DFT results

calcium fluoride (Fm-3m), +1% uniaxial strain along [110] by SevenNet-l3i5 (machine-learned potential) => energy relative to the unstrained structure 0.362 meV atom⁻¹, axial stress under uniaxial loading (tensile positive) 0.829 GPa
In3GaSe2S2 (R3m), -1% biaxial strain in the (0001) plane by PBEsol+D3 => energy relative to the unstrained structure 1.504 meV atom⁻¹, direction-averaged in-plane stress σ_ip (positive for tension) -0.966 GPa
beta-HgS (F-43m), +1% biaxial strain in the (001) plane by LDA+SOC => energy relative to the unstrained structure 0.641 meV atom⁻¹, direction-averaged in-plane stress σ_ip (positive for tension) 0.430 GPa
Mg2ZnO3 (Immm), +1.6% uniaxial strain along [001], other dimensions held by PET-OMat-S (machine-learned potential) => energy relative to the unstrained structure 2.202 meV atom⁻¹, axial stress under uniaxial loading (tensile positive) 4.451 GPa
CsK3Cl4 (Cmmm), +1.5% biaxial strain in the (010) plane by r²SCAN => energy relative to the unstrained structure 2.047 meV atom⁻¹, direction-averaged in-plane stress σ_ip (positive for tension) 0.608 GPa
SnPbGe3Si3 (Pm), +1.6% biaxial strain in the (001) plane by WC => energy relative to the unstrained structure 4.522 meV atom⁻¹, direction-averaged in-plane stress σ_ip (positive for tension) 1.873 GPa
calcium indate (Cmcm), +1.5% biaxial strain in the (100) plane by BLYP => energy relative to the unstrained structure 5.126 meV atom⁻¹, direction-averaged in-plane stress σ_ip (positive for tension) 3.889 GPa
Rb2PdH6 (Fm-3m), -1.6% uniaxial strain along [110] by PBEsol => energy relative to the unstrained structure 0.258 meV atom⁻¹, axial stress under uniaxial loading (tensile positive) -0.309 GPa
marcasite-type ruthenium diarsenide, +3% uniaxial strain along [001], other dimensions held by LDA => energy relative to the unstrained structure 11.57 meV atom⁻¹, axial stress under uniaxial loading (tensile positive) 7.667 GPa
Ga2Al2N3P (Cmm2), +1.5% biaxial strain in the (001) plane by PBEsol => energy relative to the unstrained structure 3.740 meV atom⁻¹, direction-averaged in-plane stress σ_ip (positive for tension) 3.070 GPa
ScCoIr2B2 (Cccm), +2% biaxial strain in the (010) plane by HSE06 => energy relative to the unstrained structure 13.74 meV atom⁻¹, direction-averaged in-plane stress σ_ip (positive for tension) 8.985 GPa
SnSiO4 (Cmmm), -4.5% biaxial strain in the (001) plane by PBEsol => energy relative to the unstrained structure 59.29 meV atom⁻¹, direction-averaged in-plane stress σ_ip (positive for tension) -22.28 GPa
Mg2GeO4 (Fd-3m), -2% biaxial strain in the (001) plane by PET-OMat-S (machine-learned potential) => energy relative to the unstrained structure 7.629 meV atom⁻¹, direction-averaged in-plane stress σ_ip (positive for tension) -6.060 GPa
wurtzite cadmium telluride, +0.75% biaxial strain in the (11-20) plane by r²SCAN => energy relative to the unstrained structure 0.581 meV atom⁻¹, direction-averaged in-plane stress σ_ip (positive for tension) 0.466 GPa
KNa2BiBr6 (R3), +1.6% biaxial strain in the (0001) plane, other dimensions held by MACE-MPA-0 (machine-learned potential) => energy relative to the unstrained structure 1.884 meV atom⁻¹, direction-averaged in-plane stress σ_ip (positive for tension) 0.513 GPa
silicon carbide (P3m1), +3% uniaxial strain along [11-20], other dimensions held by r²SCAN => energy relative to the unstrained structure 14.54 meV atom⁻¹, axial stress under uniaxial loading (tensile positive) 14.61 GPa
half-Heusler lithium zinc arsenide, +2% uniaxial strain along [110], other dimensions held by PBEsol => energy relative to the unstrained structure 1.963 meV atom⁻¹, axial stress under uniaxial loading (tensile positive) 2.312 GPa
beta-CuCNS (P6_3mc), -1% biaxial strain in the (10-10) plane by PBEsol => energy relative to the unstrained structure 1.492 meV atom⁻¹, direction-averaged in-plane stress σ_ip (positive for tension) -1.439 GPa
silver(III) oxide (Fdd2), +3% uniaxial strain along [001], other dimensions held by PBEsol => energy relative to the unstrained structure 2.515 meV atom⁻¹, axial stress under uniaxial loading (tensile positive) 2.078 GPa
ilmenite cadmium metastannate (R-3), +1.5% uniaxial strain along [11-20] by PBEsol => energy relative to the unstrained structure 1.521 meV atom⁻¹, axial stress under uniaxial loading (tensile positive) 2.536 GPa
ScGaAl2N4 (Pmm2), +4.5% biaxial strain in the (001) plane by r²SCAN => energy relative to the unstrained structure 26.97 meV atom⁻¹, direction-averaged in-plane stress σ_ip (positive for tension) 7.722 GPa
rhombohedral barium titanate, -2.4% uniaxial strain along [1-100], other dimensions held by rigid-ion Morse (force field) (remark: doubtful) => energy relative to the unstrained structure 7.582 meV atom⁻¹, axial stress under uniaxial loading (tensile positive) -8.058 GPa
CuZn3Te4 (P-43m), +2% biaxial strain in the (110) plane by LDA => energy relative to the unstrained structure 5.256 meV atom⁻¹, direction-averaged in-plane stress σ_ip (positive for tension) 1.578 GPa
Hf2Mn3Ir (R-3m), -1% biaxial strain in the (11-20) plane by optPBE-vdW (remark: not the ground state; doubtful) => energy relative to the unstrained structure 3.196 meV atom⁻¹, direction-averaged in-plane stress σ_ip (positive for tension) -3.413 GPa
RbKSb2S4 (C2), +1.6% biaxial strain in the (001) plane, other dimensions held by PBEsol => energy relative to the unstrained structure 1.548 meV atom⁻¹, direction-averaged in-plane stress σ_ip (positive for tension) 0.488 GPa
CoB (Pnma), +1.5% shear strain between [001] and [010] by MACE-MPA-0 (machine-learned potential) => energy relative to the unstrained structure 1.005 meV atom⁻¹, τ 2.763 GPa
Pb2Sb2O4BrCl (Amm2), +0.8% uniaxial strain along [001] by PBEsol => energy relative to the unstrained structure 0.163 meV atom⁻¹, axial stress under uniaxial loading (tensile positive) 0.343 GPa
Hg4Se3Te (R3m), +2.4% biaxial strain in the (11-20) plane, other dimensions held by HSE06 => energy relative to the unstrained structure 11.37 meV atom⁻¹, direction-averaged in-plane stress σ_ip (positive for tension) 2.352 GPa
Ta2PtPd (Cmmm), +1% biaxial strain in the (001) plane by r²SCAN (remark: doubtful) => energy relative to the unstrained structure 4.903 meV atom⁻¹
Cd4SnGeO8 (C2/m), +1.5% biaxial strain in the (010) plane, other dimensions held by r²SCAN => energy relative to the unstrained structure 6.012 meV atom⁻¹, direction-averaged in-plane stress σ_ip (positive for tension) 4.674 GPa
pyrite-type SiN2, +2.4% biaxial strain in the (001) plane by LDA => energy relative to the unstrained structure 20.14 meV atom⁻¹, direction-averaged in-plane stress σ_ip (positive for tension) 18.26 GPa
stannite copper zinc germanium selenide, +5.4% shear strain between [001] and [100] by r²SCAN => energy relative to the unstrained structure 8.290 meV atom⁻¹, τ 2.261 GPa